At the HSE06 level, Nb9AsO25 (P4/n) (+3% uniaxial strain along [110], other dimensions held) shows a calculated band gap of 3.66 eV.